formula  case  functional  remark  quadrupole coupling constant C_Q of ¹¹⁵In [MHz]
amorphous In-Ga mixed oxide with a molar In-to-Ga ratio of 2:1  In atom (bonded to 6 O; 3.34 Å from the defect) at an O vacancy holding two H (charge +2; as one H on metal and a hydroxyl; the missing O was bonded to 1 In and 2 Ga; nearest metals Ga at 1.8 Å, Ga at 2.0 Å, In at 2.6 Å, In at 3.3 Å and In at 3.3 Å)  HSE06 on r²SCAN geometries  such values missed their lab check, which had only other elements; a learned potential made the glass; includes a lasting rearrangement of the glass  129